We ran LDA on ZnCuGe in F-43m (in the AuZnGe lattice) and found that its density of states within about 0.2 eV of the Fermi level is 0.366 states/eV per atom and its mean Fermi velocity is 10.13 10⁵ m/s.